We ran DFT-r2SCAN on an isolated 3.09 nm thick (10-10) slab of Os (space group P63/mmc, No. 194) (thickness 26 atomic layers, two Os-terminated surfaces, each cut 0.79 Å above the underlying layer, T = 300 K, I ∥ [1-210]) (remark: not checked against measurements; magnetic here, unlike the bulk, perhaps spuriously; functionals differ widely on its moments) and found that its conductance per unit width in the ballistic limit (Fermi energy shifted by -0.2 eV) is 43.1 G₀/nm, its conductance per unit width in the ballistic limit (Fermi energy shifted by -0.1 eV) is 44.9 G₀/nm, its conductance per unit width in the ballistic limit (Fermi energy shifted by +0.1 eV) is 44.4 G₀/nm and its conductance per unit width in the ballistic limit (Fermi energy shifted by +0.2 eV) is 44.3 G₀/nm.

We ran PBEsol on rescaled r²SCAN geometries on an isolated 1.23 nm thick (111) slab of cobalt silicide (CoSi2) (space group Fm-3m, No. 225) (12 atomic layers thick, terminated on each side by Si 0.77 Å above the next Co plane before relaxation, ordered top-side Cl adsorption at 8.2×10¹⁴ atoms/cm², [1-21] transport at 300 K) (remark: not checked against measurements) and found that its ballistic Landauer conductance per width is 11.0 G₀/nm, its conductance per unit cross-section in the ballistic limit is 0.693 ×10¹⁵ S/m², its per-area ballistic conductance ratio (G/A)/(G/A)_bulk is 0.846, its conductivity normalised by its bulk value at the same constant τ is 0.661 and its fraction of the adsorbate-free film's ballistic conductance along the same lattice direction is 0.811.

We ran PBEsol on rescaled r²SCAN geometries on an isolated 3.04 nm thick (100) slab of Cu (space group Fm-3m, No. 225) (d = 17 ML, current parallel to [001], T = 300 K) (remark: not checked against measurements) and found that its conductance per unit width in the ballistic limit (Fermi energy shifted by -0.2 eV) is 40.6 G₀/nm, its conductance per unit width in the ballistic limit (Fermi energy shifted by -0.1 eV) is 41.8 G₀/nm, its conductance per unit width in the ballistic limit (Fermi energy shifted by +0.1 eV) is 43.3 G₀/nm and its conductance per unit width in the ballistic limit (Fermi energy shifted by +0.2 eV) is 43.5 G₀/nm.

When an isolated 0.2 nm thick (110) slab of CoAl intermetallic (space group Pm-3m, No. 221) (1-atomic-layer slab, [1-10] transport direction, 300 K) is calculated with RPBE on rescaled PBEsol geometries (remark: not checked against measurements), the ballistic Landauer conductance per width is 4.48 G₀/nm, the conductance per unit cross-section in the ballistic limit is 1.71 ×10¹⁵ S/m², the per-area ballistic conductance ratio (G/A)/(G/A)_bulk is 4.09, the conductivity normalised by its bulk value at the same constant τ is 6.78 and the majority-spin ballistic conductance fraction G_maj/(G_maj + G_min) is 54 %.

We ran RPBE on rescaled r²SCAN geometries on an isolated 0.72 nm thick (0001) slab of tantalum nitride (TaN) (space group P-6m2, No. 187) (5 atomic layers, Ta-terminated on both sides, ordered O adlayer of 6.7 atoms/nm² on the top surface, T = 300 K, transport along [1-100]) (remark: not checked against measurements; a slightly lower magnetic state may exist) and found that its conductance per unit width in the ballistic limit (Fermi energy shifted by -0.2 eV) is 7.75 G₀/nm, its conductance per unit width in the ballistic limit (Fermi energy shifted by -0.1 eV) is 7.81 G₀/nm, its conductance per unit width in the ballistic limit (Fermi energy shifted by +0.1 eV) is 6.25 G₀/nm and its conductance per unit width in the ballistic limit (Fermi energy shifted by +0.2 eV) is 5.13 G₀/nm.

When an isolated 0.89 nm thick (110) slab of Mo (space group Im-3m, No. 229) (d = 4 ML, current parallel to [1-1-1], T = 300 K) is calculated with PBEsol + non-self-consistent spin-orbit coupling on rescaled r²SCAN geometries (remark: not checked against measurements), the ballistic Landauer conductance per width is 18.9 G₀/nm, the conductance per unit cross-section in the ballistic limit is 1.66 ×10¹⁵ S/m², the per-area ballistic conductance ratio (G/A)/(G/A)_bulk is 1.30 and the conductivity normalised by its bulk value at the same constant τ is 1.04.

When an isolated 0.84 nm thick (001) slab of nickel silicide (NiSi) (space group Pnma, No. 62) (12 atomic layers thick, terminated on each side by Si 0.59 Å above the next Ni plane before relaxation, ordered top-side F adsorption at 5.9×10¹⁴ atoms/cm², [100] transport at 300 K) is calculated with PBEsol on rescaled r²SCAN geometries (remark: not checked against measurements), the ballistic Landauer conductance per width is 4.45 G₀/nm, the conductance per unit cross-section in the ballistic limit is 0.414 ×10¹⁵ S/m², the per-area ballistic conductance ratio (G/A)/(G/A)_bulk is 0.632 and the conductivity normalised by its bulk value at the same constant τ is 0.300.

We ran DFT-r2SCAN on an isolated 0.99 nm thick (110) slab of CuAl2 intermetallic (space group I4/mcm, No. 140) (9-layer slab, Al-terminated on both sides, outermost Al–Al interlayer spacing 1.35 Å before relaxation, ordered F adlayer on the top surface at 4.9 atoms/nm², transport along [1-1-1] at 300 K) (remark: not checked against measurements) and found that its ballistic Landauer conductance per width is 7.57 G₀/nm, its conductance per unit cross-section in the ballistic limit is 0.593 ×10¹⁵ S/m², its per-area ballistic conductance ratio (G/A)/(G/A)_bulk is 0.621, its conductivity normalised by its bulk value at the same constant τ is 0.415 and its fraction of the adsorbate-free film's ballistic conductance along the same lattice direction is 0.634.

When an isolated 0.7 nm thick (10-10) slab of Ru (space group P63/mmc, No. 194) ([0001] transport at 300 K, ordered chlorine adlayer of 8.7 atoms per nm² on top of a slab of 6 atomic layers, each face cut at a plane of ruthenium 0.78 Å above the next plane) is calculated with PBEsol on rescaled r²SCAN geometries (remark: not checked against measurements; functionals differ widely on its moments; the adsorbed atoms are so close that they probably repel and overlap), the ballistic Landauer conductance per width is 8.72 G₀/nm, the conductance per unit cross-section in the ballistic limit is 0.966 ×10¹⁵ S/m², the per-area ballistic conductance ratio (G/A)/(G/A)_bulk is 0.570, the conductivity normalised by its bulk value at the same constant τ is 0.259 and the fraction of the adsorbate-free film's ballistic conductance along the same lattice direction is 0.670.

We ran RPBE on rescaled r²SCAN geometries on a free-standing 1.21 nm thick (110) film of NiAl (space group Pm-3m) (6 atomic layers, with 8.6 O atoms/nm² adsorbed in an ordered layer on the top face, 300 K, current along [001]) (remark: not checked against measurements) and found that its conductance per unit width in the ballistic limit (Fermi energy shifted by -0.2 eV) is 12.4 G₀/nm, its conductance per unit width in the ballistic limit (Fermi energy shifted by -0.1 eV) is 12.1 G₀/nm, its conductance per unit width in the ballistic limit (Fermi energy shifted by +0.1 eV) is 12.0 G₀/nm and its conductance per unit width in the ballistic limit (Fermi energy shifted by +0.2 eV) is 12.5 G₀/nm.

We ran DFT-r2SCAN on an isolated 0.39 nm thick (001) slab of molybdenum silicide (MoSi2) (space group I4/mmm, No. 139) (slab of 3 atomic planes cleaved to leave Si 1.29 Å above the underlying Mo plane on each face, conduction along [010] at 300 K) (remark: not checked against measurements; the relaxation wasn't fully converged; magnetic here, unlike the bulk, perhaps spuriously; functionals differ widely on its moments) and found that its ballistic Landauer conductance per width is 5.25 G₀/nm, its conductance per unit cross-section in the ballistic limit is 1.04 ×10¹⁵ S/m², its per-area ballistic conductance ratio (G/A)/(G/A)_bulk is 9.60, its conductivity normalised by its bulk value at the same constant τ is 9.64 and its majority-spin ballistic conductance fraction G_maj/(G_maj + G_min) is 34 %.

We ran RPBE on rescaled PBEsol geometries on a free-standing 1.76 nm thick (100) film of Pt (space group Fm-3m) (9 atomic layers, 300 K, current along [011]) (remark: not checked against measurements) and found that its conductance per unit width in the ballistic limit (Fermi energy shifted by -0.2 eV) is 38.7 G₀/nm, its conductance per unit width in the ballistic limit (Fermi energy shifted by -0.1 eV) is 37.9 G₀/nm, its conductance per unit width in the ballistic limit (Fermi energy shifted by +0.1 eV) is 32.3 G₀/nm and its conductance per unit width in the ballistic limit (Fermi energy shifted by +0.2 eV) is 29.4 G₀/nm.